| compound | symmetry | theory | volume [Å³/atom] |
|---|---|---|---|
| Rb$_2$FBr | P4/mbm | GGA-PBE | 32.4 |
| ordered ZrSnS$_{2.5}$Se$_{1.5}$ | Pm | PET-OMAD-S+D3(BJ) (machine-learned potential) | 21.9 |
| AgHF$_2$ | R$\bar{3}$m | GGA-PBEsol | 13.9 |
| ordered Sc$_{0.4}$In$_{0.2}$Al$_{0.4}$N | C2/m | SevenNet-l3i5 (machine-learned potential) | 10.6 |
| Ag2Ti2SiGe | Pmn21 | r²SCAN | 16.2 |
| NaBi | P4/mmm | MACE-MPA-0 (machine-learned potential) | 29.4 |
| Ga$_2$CO | R3m | MACE-MPA-0 (machine-learned potential) | 12.6 |
| NiTeSe | P3m1 | MACE-MPA-0 (machine-learned potential) | 21.0 |